At the r2SCAN+rVV10 level, a shorted capacitor of tetragonal (P42/nmc) Hf0.5Zr0.5O2 (100) between N-ended TiN(111) electrodes (8 cation planes thick, ordered alloy, clamped to the polar phase's lattice, pseudocubic indices, fourfold axis in the plane along the polar phase's long axis, rock-salt TiN strained to fit the film, abrupt single-domain model, at the narrower of its two interfaces) (remark: not checked against measurements; the film didn't stay uniform, so its phase and any polarization are only the starting ones; an electrode reconstructed; the film reconstructed here) shows a number of contacts from film O to electrode Ti, normalized by interface area of 8.8 per nm², a length of the shortest contact between oxygen in the film and titanium in the electrode of 2.05 Å, an average O(film)–Ti(electrode) bond length of 2.14 Å, a number of contacts from film Hf to electrode N, normalized by interface area of 3.8 per nm², a length of the shortest contact between hafnium in the film and nitrogen in the electrode of 2.21 Å and an average Hf(film)–N(electrode) bond length of 2.27 Å.